binary-encounter-Bethe (BEB) theory on Hartree-Fock orbitals with an ωB97M-V threshold gives gaseous ZrCl2(OiPr) (name: dichloro(isopropoxo)zirconium) (remark: not checked against measurements; Hartree-Fock's electronic state may differ from DFT's) an electron-impact ionization rate constant (Maxwellian EEDF, Te = 2 eV) of 5.8e-16 m³/s, an electron-impact ionization rate constant (Maxwellian EEDF, Te = 3 eV) of 3.9e-15 m³/s, an electron-impact ionization rate constant (Maxwellian EEDF, Te = 5 eV) of 2.5e-14 m³/s and an electron-impact ionization rate constant (Maxwellian EEDF, Te = 10 eV) of 1.3e-13 m³/s.

binary-encounter-Bethe (BEB) theory on Hartree-Fock orbitals with an ωB97M-V threshold gives gaseous OiPr (name: isopropoxyl radical) (remark: not checked against measurements) an electron-impact ionization rate constant (Maxwellian EEDF, Te = 2 eV) of 8.8e-17 m³/s, an electron-impact ionization rate constant (Maxwellian EEDF, Te = 3 eV) of 9.4e-16 m³/s, an electron-impact ionization rate constant (Maxwellian EEDF, Te = 5 eV) of 7.8e-15 m³/s and an electron-impact ionization rate constant (Maxwellian EEDF, Te = 10 eV) of 5e-14 m³/s.

binary-encounter-Bethe (BEB) theory on Hartree-Fock orbitals with an ωB97M-V threshold predicts that gaseous PtMe2(cod) (name: (1,5-cyclooctadiene)dimethylplatinum) (remark: not checked against measurements; Hartree-Fock's electronic state may differ from DFT's) has an electron-impact ionization rate constant (Maxwellian EEDF, Te = 2 eV) of 9.9e-16 m³/s, an electron-impact ionization rate constant (Maxwellian EEDF, Te = 3 eV) of 7e-15 m³/s, an electron-impact ionization rate constant (Maxwellian EEDF, Te = 5 eV) of 4.2e-14 m³/s and an electron-impact ionization rate constant (Maxwellian EEDF, Te = 10 eV) of 2.1e-13 m³/s.

binary-encounter-Bethe (BEB) theory on Hartree-Fock orbitals with an ωB97M-V threshold gives gaseous TeI (name: tellurium monoiodide) (remark: not checked against measurements) an electron-impact ionization rate constant (Maxwellian EEDF, Te = 2 eV) of 8e-16 m³/s, an electron-impact ionization rate constant (Maxwellian EEDF, Te = 3 eV) of 5.1e-15 m³/s, an electron-impact ionization rate constant (Maxwellian EEDF, Te = 5 eV) of 2.6e-14 m³/s and an electron-impact ionization rate constant (Maxwellian EEDF, Te = 10 eV) of 1e-13 m³/s.

binary-encounter-Bethe (BEB) theory on Hartree-Fock orbitals with an ωB97M-V threshold predicts that gaseous SiF(NMe2) (name: (dimethylamido)fluorosilicon) (remark: not checked against measurements) has an electron-impact ionization rate constant (Maxwellian EEDF, Te = 2 eV) of 3.1e-16 m³/s, an electron-impact ionization rate constant (Maxwellian EEDF, Te = 3 eV) of 2.3e-15 m³/s, an electron-impact ionization rate constant (Maxwellian EEDF, Te = 5 eV) of 1.4e-14 m³/s and an electron-impact ionization rate constant (Maxwellian EEDF, Te = 10 eV) of 7.3e-14 m³/s.

binary-encounter-Bethe (BEB) theory on Hartree-Fock orbitals with an ωB97M-V threshold gives gaseous GeCl(OH) (name: chloro(hydroxo)germanium) (remark: not checked against measurements) an electron-impact ionization rate constant (Maxwellian EEDF, Te = 2 eV) of 1.6e-16 m³/s, an electron-impact ionization rate constant (Maxwellian EEDF, Te = 3 eV) of 1.5e-15 m³/s, an electron-impact ionization rate constant (Maxwellian EEDF, Te = 5 eV) of 1e-14 m³/s and an electron-impact ionization rate constant (Maxwellian EEDF, Te = 10 eV) of 5.5e-14 m³/s.

binary-encounter-Bethe (BEB) theory on Hartree-Fock orbitals with an ωB97M-V threshold predicts that gaseous Mo(iPrCp)2H (name: hydridobis(isopropylcyclopentadienyl)molybdenum) (remark: not checked against measurements; Hartree-Fock's electronic state may differ from DFT's) has an electron-impact ionization rate constant (Maxwellian EEDF, Te = 2 eV) of 2.2e-15 m³/s, an electron-impact ionization rate constant (Maxwellian EEDF, Te = 3 eV) of 1.2e-14 m³/s, an electron-impact ionization rate constant (Maxwellian EEDF, Te = 5 eV) of 6.6e-14 m³/s and an electron-impact ionization rate constant (Maxwellian EEDF, Te = 10 eV) of 3.1e-13 m³/s.

binary-encounter-Bethe (BEB) theory on Hartree-Fock orbitals with an ωB97M-V threshold gives gaseous FeI2(CO)4 (name: tetracarbonyldiiodoiron) (remark: not checked against measurements; Hartree-Fock's electronic state may differ from DFT's) an electron-impact ionization rate constant (Maxwellian EEDF, Te = 2 eV) of 1.3e-15 m³/s, an electron-impact ionization rate constant (Maxwellian EEDF, Te = 3 eV) of 7.9e-15 m³/s, an electron-impact ionization rate constant (Maxwellian EEDF, Te = 5 eV) of 4e-14 m³/s and an electron-impact ionization rate constant (Maxwellian EEDF, Te = 10 eV) of 1.7e-13 m³/s.